DFT results

Task: estimate the RPBE on rescaled r2SCAN geometries result for the Zr_Cu–F_Cu defect pair in Cu (Fm-3m, #225) (108 atoms in the defect-free supercell) (remark: not checked against measurements; the interaction reaches far, so further shells and periodic images may matter; only an order of magnitude, with no vibrational entropy).
Answer: log₁₀ K_eq for the pairing reaction X + Y ⇌ XY at 100 °C (dilute limit, concentrations normalized per host atom) 12.6 and log₁₀ K_eq for the pairing reaction X + Y ⇌ XY at 400 °C (dilute limit, concentrations normalized per host atom) 7.0